DFT results

[DFT (r2SCAN)] amorphous In-Zn oxide (In:Zn = 1:3), Zn atom (bonded to 4 O; 3.25 Å from the defect) at an O vacancy holding two H (charge 0; as two H on metals; the missing O was bonded to 2 In and 2 Zn; nearest metals Zn at 1.9 Å, Zn at 2.3 Å, In at 2.4 Å, In at 2.6 Å and Zn at 2.7 Å) (remark: not checked against measurements; a learned potential made the glass; includes a lasting rearrangement of the glass; with the core hole its sign may differ): Zn 1s XPS binding energy shift (initial-state approximation) referenced to the mean of all Zn sites in the defect-free film = 0.13 eV, Zn 1s binding energy shift without final-state effects, relative to the same atom in the absence of the defect = 0.28 eV
[RPBE on r2SCAN geometries] Ta2N (tantalum heminitride) (P-31m), vacancy-assisted Co migration, on the Ta sublattice, in a pair with one Ta vacancy: m_Co at the TS = 0.76 μB
[LAK on r2SCAN geometries] amorphous oxide of Ga and Zn in the atomic ratio 1:2, O atom (bonded to 1 Ga and 3 Zn; to 1 Ga and 2 Zn without the defect; 3.94 Å from the defect) at an O vacancy (charge +2; the missing O was bonded to 4 Zn; nearest metals Zn at 2.1 Å, Zn at 2.4 Å, Zn at 2.5 Å, Zn at 2.9 Å and Ga at 3.0 Å) (remark: such values missed their lab check; a learned potential made the glass; includes a lasting rearrangement of the glass): C_Q (e²qQ/h) of ¹⁷O = -2.60 MHz
[DD-r2SCAN] 4H-carborundum, Si-site Cu, at the h site of Si, total magnetic moment 2 μ_B for q = -1 and 1 μ_B for q = -2 (remark: such values missed their lab check): energy released on relaxing charge state -1 from the equilibrium geometry of charge state -2 to its own = 0.28 eV, Huang-Rhys parameter for charge state -1, from the relaxed geometry of charge state -2 = 4.3, ħω_eff, charge state q = -1, along the -1/-2 configuration coordinate = 53 meV, energy released on relaxing charge state -2 from the equilibrium geometry of charge state -1 to its own = 0.28 eV, Huang-Rhys parameter for charge state -2, from the relaxed geometry of charge state -1 = 4.3, ħω_eff, charge state q = -2, along the -1/-2 configuration coordinate = 54 meV
[HSE06 on r2SCAN geometries] amorphous phase of In-Ga-Zn-O with 1:2:1 cation stoichiometry, O atom (bonded to 1 In, 1 Ga and 1 Zn; to 2 Ga and 1 Zn without the defect; 2.63 Å from the defect) at interstitial H (charge -1; as H on metal; nearest metals Zn at 1.7 Å, Ga at 1.9 Å, Zn at 2.6 Å, Ga at 2.9 Å and In at 3.0 Å) (remark: such values missed their lab check; a learned potential made the glass; usually not the lowest form at this charge; includes a lasting rearrangement of the glass): C_Q (e²qQ/h) of ¹⁷O = -4.14 MHz
[PBEsol at r2SCAN's lattice] monoclinic hafnium(IV) oxide, Ta–C complex (Ta_Hf–C_O), charge +2, at a 3-fold site of O, C1 symmetry, local vibrational mode: the only one, mainly a stretch of O-C (remark: its lab check passed, but had no case like this): wave number within the harmonic approximation = 939 cm^-1
[r2SCAN+rVV10 on rescaled rev-vdW-DF2 geometries] single W-for-Rh substitution 3.3 Å deep in Si-terminated RhSi(011) (MnP prototype), b < a < c setting (remark: the same calculation in rev-vdW-DF2 missed its lab check on pure metals): reaction energy ΔE for host + W(s) → W-substituted host + Rh(s) = 2.61 eV
[PBEsol (partly with r2SCAN force constants) + T-matrix and Boltzmann transport] C (carbon) (Fd-3m), S substitutional, q = +1, 1 unpaired spin, without phonon-carrier scattering (remark: the same calculation in r2SCAN missed its lab check on dopants that give free carriers; leaves out scattering by the defect's spin or reorientation; from a small supercell, whose images affect the defect strongly; the force constants are rough): critical defect density nc for a 10% loss of lattice thermal conductivity (LTC) at 300 K = 1.1e+18 cm⁻³, critical defect density nc for a 50% loss of lattice thermal conductivity (LTC) at 300 K = 1.7e+19 cm⁻³
[scalar-relativistic MP2] isolated neutral S–Lu atom pair, ΔE = E_pair − ΣE_atom, lowest electronic state identified (remark: not checked against measurements): V(r = 2 Å) = -4.595 eV
[DFT (r2SCAN)] phi-AgIn2 (I4/mcm) (remark: not checked against measurements): spin-summed Fermi surface area = 31.9 Å⁻², average Fermi velocity = 13.1 ×10⁵ m/s, DOS at EF = 0.367 states/(eV atom)
[B3LYP-D4/C-PCM] the second transition state in the aqueous cleavage of the Si-O bond of SiF3-OPO(OH)2 (a cluster model of phosphosilicate glass) by HF2⁻, 3 further explicit waters, etchant at 1 mol/L, associative path; at this point: 2 H transfers: internuclear distance of the scissile Si–O bond to the leaving group = 1.659 Å, absolute value of the imaginary frequency = 399 cm^-1
[r2SCAN+rVV10//rev-vdW-DF2] IrI3(ads) on IrSi(011) (b < a < c setting) with outermost Si layer (remark: the same calculation in rev-vdW-DF2 missed its lab check): adsorption energy E_ads (negative = bound) = -5.63 eV, E_f [reference phases: Ir(s), HI(g), H2(g)] = -3.66 eV